Calculated properties

- gas-phase dissociation GeMe3(Me-amd) → GeMe3 + Me-amd, Me-amd: N,N'-dimethylacetamidinato: PBE0-D3(BJ)//ωB97X-D3(BJ) (remark: not checked against measurements) bond dissociation energy at 0 K 3.24 eV
- gas-phase AsH3 fragmenting into AsH2 and atomic hydrogen: ωB97M-V//ωB97X-D3(BJ) (remark: not checked against measurements) bond dissociation energy at 0 K 3.10 eV